First-principles data

Ga8Co9Sb2 [C2/m, monoclinic]
functional: r2SCAN meta-GGA
formation energy per atom: -0.13 eV/atom

PdZnK4S4 [Pccm, orthorhombic]
functional: r2SCAN meta-GGA
formation energy per atom: -1.07 eV/atom

KSr2VO5 [I4/mcm]
functional: r2SCAN meta-GGA
formation energy per atom: -2.81 eV/atom

MgV2Si21O48 [C2]
functional: r2SCAN+rVV10
formation energy per atom: -2.98 eV/atom

Pb2Ba2As2O [R-3m, rhombohedral]
functional: vdW-DF3-opt2
formation energy per atom: -1.15 eV/atom

Zn8SeS7 [P3m1]
functional: r2SCAN+rVV10
formation energy per atom: -0.95 eV/atom

HgTlGe2O7 [Imma, orthorhombic]
functional: r2SCAN meta-GGA
formation energy per atom: -1.15 eV/atom

Al4Ti18Mg2C15 [C2/m, monoclinic]
functional: r2SCAN meta-GGA
formation energy per atom: -0.83 eV/atom

Na4GeNb2TeO12 [C2]
functional: r2SCAN meta-GGA
formation energy per atom: -2.12 eV/atom

Al6Zr7Sc [P-6m2, hexagonal]
functional: r2SCAN meta-GGA
formation energy per atom: -0.50 eV/atom

TiCa4Ge3O12 [R-3, rhombohedral]
functional: r2SCAN meta-GGA
formation energy per atom: -2.68 eV/atom

layered perovskite RuSr2O4 [I4/mmm, tetragonal]
functional: r2SCAN meta-GGA
formation energy per atom: -2.35 eV/atom

Hf2IrPdSnAs [R3m]
functional: r2SCAN meta-GGA
formation energy per atom: -0.88 eV/atom

Re2NbC2 [R-3m, rhombohedral]
functional: r2SCAN meta-GGA
formation energy per atom: -0.15 eV/atom

KTi6Sb8 [P6/mmm]
functional: r2SCAN+rVV10
formation energy per atom: -0.50 eV/atom

RuCa7O7 [P4/nmm, tetragonal]
functional: r2SCAN meta-GGA
formation energy per atom: -2.90 eV/atom

Ce6BeO12 [R-3]
functional: GGA-PBEsol
formation energy per atom: -3.22 eV/atom

NbV26N27 [P-6m2]
functional: r2SCAN meta-GGA
formation energy per atom: -1.35 eV/atom

L12 Ir3Sc [Pm-3m, cubic]
functional: r2SCAN meta-GGA
formation energy per atom: -0.66 eV/atom

Nd4TeSe5 [P21/m]
functional: r2SCAN+rVV10
formation energy per atom: -2.15 eV/atom

W6O17 [P2/m, monoclinic]
functional: r2SCAN meta-GGA
formation energy per atom: -2.30 eV/atom

IrY2 [Pnnm, orthorhombic]
functional: r2SCAN meta-GGA
formation energy per atom: -0.72 eV/atom

AlLi3Te3 [Cmc21, orthorhombic]
functional: r2SCAN+rVV10
formation energy per atom: -0.93 eV/atom

Bi2Te3 [R-3m, rhombohedral]
functional: HSE06+D3
formation energy per atom: -0.26 eV/atom
experimental value: formation enthalpy = -78.7 kJ/mol (hexagonal, 298 K)

AlInCdGeP4 [Pc, monoclinic]
functional: HSE06 hybrid DFT
formation energy per atom: -0.35 eV/atom

Zr5TaSb3 [Immm]
functional: r2SCAN meta-GGA
formation energy per atom: -0.68 eV/atom

In2CdGeP4 [Pmn21, orthorhombic]
functional: r2SCAN+rVV10
formation energy per atom: -0.25 eV/atom

MgUZr22O24N16 [Pm]
functional: r2SCANh
formation energy per atom: -2.89 eV/atom

AlSc2C MAX phase
functional: GGA-PBEsol
formation energy per atom: -0.46 eV/atom

Zn3Sr3Ge4O14 [P1, triclinic]
functional: MS2
formation energy per atom: -2.06 eV/atom

Zr2Co2Ga3Al7 [Pmm2]
functional: r2SCAN meta-GGA
formation energy per atom: -0.49 eV/atom

Hf4LaCa3O12 [Pm, monoclinic]
functional: r2SCAN meta-GGA
formation energy per atom: -3.62 eV/atom